DFT results

r²SCAN gives the (1 0 1) facet of tetragonal Be₂Si₇S₁₆ (I4̄2m, no. 121) a surface energy γ of 0.10 J/m^2.
r2SCAN+rVV10 predicts that the (1 1 1) facet of cubic In₃GeO₆ (Ia3̄, no. 206) (remark: perhaps lowered by a distortion) has a surface energy γ of 0.64 J/m^2.
r2SCAN+rVV10 gives the (1 0 0) facet of olivine-type Li₂ZnBr₄ a surface energy γ of 0.25 J/m^2.
r²SCAN gives the (213̄1) facet of rhombohedral LiAuGe₂Cl₆ (R3̄, no. 148) a surface energy γ of 0.06 J/m^2.
r²SCAN predicts that the (0 1 1) facet of orthorhombic Ge₂Sb₂S₇ (Fdd2, no. 43) has a surface energy γ of 0.18 J/m^2.
r²SCAN predicts that the (1 1 1) facet of triclinic Th₄TiGe₄MoN₁₄ (P1, no. 1) has a surface energy γ of 1.61 J/m^2.
r2SCAN+rVV10 gives the (1 1 0) facet of monoclinic RbVCl₆ (C2/c, no. 15) (remark: may be polar) a surface energy γ of 0.22 J/m^2.
r²SCAN gives the (1 3 1) facet of monoclinic ZrTi₅N₆ (C2/m, no. 12) a surface energy γ of 1.47 J/m^2.
r²SCAN gives the (1 1 0) facet of tetragonal Zr₆RuOs₂ (I4/mmm, no. 139) a surface energy γ of 1.73 J/m^2.
r²SCAN gives the (0 0 1) facet of monoclinic CoAl(BO₃)₂ (P2₁/c, no. 14) (nonmagnetic calculation) a surface energy γ of 1.19 J/m^2.
PBEsol gives the (11-21) surface of Co3Be3SiB2 (P-62m) (no spin) a surface energy γ of 1.79 J/m^2.
r²SCAN gives the (3 1 2) facet of orthorhombic Nb₃W (Pmma, no. 51) a surface energy γ of 2.82 J/m^2.
r²SCAN predicts that the (0001) facet of rhombohedral Tl₂CaTe₂ (R3̄m, no. 166) has a surface energy γ of 0.09 J/m^2.
r²SCAN gives the (112̄0) facet of rhombohedral NaLiYScSeS₃ (R3m, no. 160) a surface energy γ of 0.85 J/m^2.
r2SCAN+rVV10 gives the (1 1 1) facet of cubic HgPtSe (F4̄3m, no. 216) (remark: perhaps lowered by a distortion) a surface energy γ of 0.62 J/m^2.
r²SCAN predicts that the (0001) facet of hexagonal Al₃BS₆ (P6₃, no. 173) (remark: may be polar) has a surface energy γ of 0.83 J/m^2.